Calculated properties

rhombohedral ordered Hg$_{0.5}$Cd$_{0.5}$Se$_{0.5}$Te$_{0.5}$ (R3m, rhombohedral) / MACE-MPA-0 (machine-learned potential) / lowest ω$_{opt}$(Γ) (< 0 if imaginary) 29.39 cm^-1
tetragonal In$_2$NP (P-4m2, tetragonal) / DFT-PBEsol / lowest ω$_{opt}$(Γ) (< 0 if imaginary) 85.27 cm^-1
tetragonal TaSbS$_5$ (I4mm, tetragonal) / MACE-MPA-0 (machine-learned potential) / lowest ω$_{opt}$(Γ) (< 0 if imaginary) -75.08 cm^-1
orthorhombic CoCu (Cmmm, orthorhombic) / PET-OMat-S (machine-learned potential) / lowest ω$_{opt}$(Γ) (< 0 if imaginary) -70.88 cm^-1